Simulation summary

When the neutral sulfur vacancy (next to 2 Mo and 1 W) in a sheet of Mo₂W₂NbS₁₀ (30-atom cell, from the pure elements) is calculated with HSE06 hybrid DFT (remark: doubtful: it includes the strain energy of another functional's geometry), the formation energy is 2.90 eV. We ran HSE06 hybrid DFT on a neutral nitrogen-on-gallium antisite in cubic GaSc₃N (space group Pm-3m) (35-atom cell, from the pure elements) (remark: doubtful: it includes the strain energy of another functional's geometry) and found that its formation energy is 2.15 eV. When the neutral aluminum vacancy (next to 6 Al, 4 Cu and 4 Ir) in tetragonal Al₆Cu₂IrRu₃ (space group P4/mmm) (48-atom cell, from the pure elements) is calculated with DFT (PBEsol), the formation energy is 1.75 eV. We ran DFT (PBEsol) on a neutral Se vacancy (site 1 of 3) in Cd3ZnSe3Te (space group Pm) (32-atom cell, from the pure elements) and found that its formation energy is 2.79 eV. We ran HSE06+D3(BJ) on the neutral tellurium vacancy in tetragonal Zr₃Te₂ (space group I4/mmm) (25-atom cell, Zr-rich) (remark: doubtful: it includes the strain energy of another functional's geometry) and found that its formation energy is 2.21 eV. We ran r2SCAN meta-GGA on the neutral carbon vacancy (site 6 of 8) in monoclinic Ta₅Zr₃C₈ (space group Cm) (48-atom cell, from the pure elements) and found that its formation energy is 0.91 eV. When a neutral Ni vacancy (site 1 of 2) in Ti6Ni7Al16 (space group Fm-3m) (29-atom cell, from the pure elements) is calculated with MACE-MPA-0 (machine-learned potential), the formation energy is 1.91 eV. When a neutral C vacancy in V3C2Si (space group P63/mmc) (48-atom cell, from the pure elements) is calculated with r2SCAN meta-GGA, the formation energy is 0.85 eV. We ran vdW-DF2 on a neutral Cu-on-Ca antisite (3-fold site) in SrCa2Cu2 (space group Cc) (30-atom cell, from the pure elements) (remark: doubtful: it includes the strain energy of another functional's geometry) and found that its formation energy is 0.65 eV. When a neutral Ti vacancy (6-fold site) in Ti3Nb2Al2C3 (space group R-3m) (40-atom cell, from the pure elements) is calculated with DFT (PBEsol), the formation energy is 7.03 eV. When the neutral selenium vacancy (site 2 of 2) in trigonal Sn₄S₃Se₂Te₃ (space group P3m1) (36-atom cell, from the pure elements) is calculated with rVV10 (remark: doubtful: a reported test of magnetic order or of stability may not show what is said of it), the formation energy is 0.14 eV. We ran DFT (PBEsol) on a neutral tin-on-platinum antisite in orthorhombic SnPtS (space group Pca2₁) (24-atom cell, from the pure elements) and found that its formation energy is 2.55 eV. When a neutral K vacancy in K2BaTa3O9 (space group P-3m1) (30-atom cell, from the pure elements) is calculated with rVV10 (remark: doubtful: it includes the strain energy of another functional's geometry), the formation energy is 1.78 eV. We ran DFT (PBEsol) on the neutral zinc vacancy in rhombohedral ZnB₂CrO₆ (space group R-3) (40-atom cell, from the pure elements) and found that its formation energy is 4.01 eV. We ran PET-OMat-S (machine-learned potential) on a neutral sulfur-on-sodium antisite in hexagonal VNbNa₂S₄ (space group P-6m2) (32-atom cell, from the pure elements) and found that its formation energy is 1.88 eV. When a neutral Cu vacancy in Sc3HfCu2 (space group P4/mmm) (24-atom cell, from the pure elements) is calculated with N12 (remark: doubtful: it includes the strain energy of another functional's geometry), the formation energy is 1.17 eV. We ran SOGGA on the neutral iridium vacancy in trigonal Al₃NiRhIr (space group P3m1) (36-atom cell, from the pure elements) and found that its formation energy is 1.60 eV. We ran HSE06 hybrid DFT on a neutral phosphorus-on-ruthenium antisite in tetragonal Ru₂SrSiP (space group I4mm) (25-atom cell, from the pure elements) (remark: doubtful: it includes the strain energy of another functional's geometry) and found that its formation energy is 2.81 eV. We ran WC on the neutral phosphorus vacancy in tetragonal Al₂PAs (space group P-4m2) (32-atom cell, from the pure elements) (remark: doubtful: it includes the strain energy of another functional's geometry) and found that its formation energy is 4.21 eV. When the neutral tellurium vacancy in cubic CuNiTe (space group F-43m) (24-atom cell, from the pure elements) is calculated with r2SCAN meta-GGA, the formation energy is 3.38 eV. When a neutral Ga-on-Al antisite (site 3 of 3) in InGa2Al3Sb6 (space group Pm) (48-atom cell, from the pure elements) is calculated with DFT (PBEsol), the formation energy is 0.03 eV. We ran PET-MAD-S 1.6 (machine-learned potential) on the neutral gold vacancy in cubic Cu₇Au (space group Fm-3m) (32-atom cell, Cu-rich) and found that its formation energy is 1.49 eV. We ran DFT-LDA on a neutral silver-on-arsenic antisite in tetragonal ZnAg₂AsS₄ (space group I-4) (32-atom cell, from the pure elements) (remark: doubtful: it includes the strain energy of another functional's geometry) and found that its formation energy is 0.73 eV. We ran r2SCAN+SOC on a neutral interstitial carbon atom in hexagonal Hf₄SiN₃ (space group P6₃/mmc) (48-atom cell, from the pure elements) and found that its formation energy is 0.01 eV.